Within DFT (PBE), zinc-blende BN ((001) biaxial strain, ε_∥ = -2.4%, ε_⊥ = 0) is found to have a static dielectric constant ε_0 of 7. Experiment gives unstrained BN (cubic, F-43m) a static permittivity of 7.1 (300 K, IR reflectivity).
Within rSCAN, ZrW3Si4 (Pmm2) is found to have a DOS within ~0.2 eV of E_F of 0.384 states/eV per atom.
Within DFT (PBE), Al4Te3 (R-3m) is found to have a cell volume per atom of 25 Å³/atom.
Within r2SCAN meta-GGA, Zr3CN2 (C2/m) (ordered C2/m structure with 56% unlike-atom pairs) is found to have a heat of formation of -1.7 eV atom⁻¹.